Calculated properties

Q: What does r²SCAN give for Cu₂NiCa (R3̄m, rhombohedral)?
A: The Ca 3d PDOS at E_F (states/eV/Ca atom) is 0.25, the Ni 3d PDOS at E_F (states/eV/Ni atom) is 0.52 and the Cu 3d PDOS at E_F (states/eV/Cu atom) is 0.11.

Q: What does r²SCAN give for Zn₃Au₃Ag₂ (Immm, orthorhombic)?
A: The Ag 4d PDOS at E_F (states/eV/Ag atom) is 0.041, the Au 5d PDOS at E_F (states/eV/Au atom) is 0.075 and the Zn 3d PDOS at E_F (states/eV/Zn atom) is 0.005.

Q: What does r²SCAN give for CoMn₃Nb₂ (R3̄m, rhombohedral)?
A: The Nb 4d PDOS at E_F (states/eV/Nb atom) is 1.12, the Mn 3d PDOS at E_F (states/eV/Mn atom) is 0.77 and the Co 3d PDOS at E_F (states/eV/Co atom) is 0.66.

Task: estimate the r²SCAN result for Zn₄PtNi₃ (Pmmm, orthorhombic).
Answer: Ni 3d PDOS at E_F (states/eV/Ni atom) 0.34, Pt 5d PDOS at E_F (states/eV/Pt atom) 0.15 and Zn 3d PDOS at E_F (states/eV/Zn atom) 0.010

Q: What does r²SCAN give for AlWTi₂ (P4/mmm, tetragonal)?
A: The Ti 3d PDOS at E_F (states/eV/Ti atom) is 0.60, the W 5d PDOS at E_F (states/eV/W atom) is 0.49 and the Al 3p PDOS at E_F (states/eV/Al atom) is 0.25.

Task: estimate the r²SCAN result for AlSc₆As₂Se₃ (C2/m, monoclinic).
Answer: Sc 3d PDOS at E_F (states/eV/Sc atom) 0.47, Al 3p PDOS at E_F (states/eV/Al atom) 0.33, As 4s PDOS at E_F (states/eV/As atom) 0.002, As 4p PDOS at E_F (states/eV/As atom) 0.055 and Se 4p PDOS at E_F (states/eV/Se atom) 0.056

Task: estimate the r²SCAN result for InAu₇Ca₂ (P4̄m2, tetragonal).
Answer: Ca 3d PDOS at E_F (states/eV/Ca atom) 0.26, Au 5d PDOS at E_F (states/eV/Au atom) 0.066, In 5s PDOS at E_F (states/eV/In atom) 0.11 and In 5p PDOS at E_F (states/eV/In atom) 0.49

Task: estimate the r²SCAN result for Cr₅Se₈ (C2/m, monoclinic).
Answer: Cr 3d PDOS at E_F (states/eV/Cr atom) 0.14 and Se 4p PDOS at E_F (states/eV/Se atom) 0.22

Q: What does r²SCAN give for Zr6VSb2 (P-62m)?
A: The Zr 4d PDOS at E_F (states/eV/Zr atom) is 0.87, the V 3d PDOS at E_F (states/eV/V atom) is 1.00, the Sb 5s PDOS at E_F (states/eV/Sb atom) is 0.005 and the Sb 5p PDOS at E_F (states/eV/Sb atom) is 0.080.

Task: estimate the r²SCAN result for Ga₂CuRh₄Cr (P4/mmm, tetragonal).
Answer: Cr 3d PDOS at E_F (states/eV/Cr atom) 0.54, Rh 4d PDOS at E_F (states/eV/Rh atom) 0.50, Cu 3d PDOS at E_F (states/eV/Cu atom) 0.22, Ga 4s PDOS at E_F (states/eV/Ga atom) 0.019 and Ga 4p PDOS at E_F (states/eV/Ga atom) 0.066

Q: What does r²SCAN give for NiCuIO₆ (P4₂nm, tetragonal)?
A: The Cu 3d PDOS at E_F (states/eV/Cu atom) is 0.034, the Ni 3d PDOS at E_F (states/eV/Ni atom) is 0.13, the I 5p PDOS at E_F (states/eV/I atom) is 0.003 and the O 2p PDOS at E_F (states/eV/O atom) is 0.030.

Task: estimate the r²SCAN+rVV10 result for La₂GeP (Cmcm, orthorhombic).
Answer: La 5d PDOS at E_F (states/eV/La atom) 0.60, La 4f PDOS at E_F (states/eV/La atom) 0.040, Ge 4s PDOS at E_F (states/eV/Ge atom) 0.008, Ge 4p PDOS at E_F (states/eV/Ge atom) 0.17 and P 3p PDOS at E_F (states/eV/P atom) 0.043

Task: estimate the r²SCAN result for Pd₅SiBi (P4/mmm, tetragonal).
Answer: Pd 4d PDOS at E_F (states/eV/Pd atom) 0.25, Si 3p PDOS at E_F (states/eV/Si atom) 0.14, Bi 6s PDOS at E_F (states/eV/Bi atom) 0.051 and Bi 6p PDOS at E_F (states/eV/Bi atom) 0.75

Q: What does r²SCAN give for NdIrSi3 (I4mm)?
A: The Nd 5d PDOS at E_F (states/eV/Nd atom) is 0.25, the Ir 5d PDOS at E_F (states/eV/Ir atom) is 0.26 and the Si 3p PDOS at E_F (states/eV/Si atom) is 0.20.

Q: What does r²SCAN give for Ga₃Ni₂Ca (P6/mmm, hexagonal)?
A: The Ca 3d PDOS at E_F (states/eV/Ca atom) is 0.49, the Ni 3d PDOS at E_F (states/eV/Ni atom) is 0.73, the Ga 4s PDOS at E_F (states/eV/Ga atom) is 0.039 and the Ga 4p PDOS at E_F (states/eV/Ga atom) is 0.43.

Q: What does r²SCAN give for IrRhYb₂O₆ (C2/m, monoclinic)?
A: The Yb 5d PDOS at E_F (states/eV/Yb atom) is 0.029, the Yb 4f PDOS at E_F (states/eV/Yb atom) is 2.92, the Rh 4d PDOS at E_F (states/eV/Rh atom) is 0.17, the Ir 5d PDOS at E_F (states/eV/Ir atom) is 0.67 and the O 2p PDOS at E_F (states/eV/O atom) is 0.094.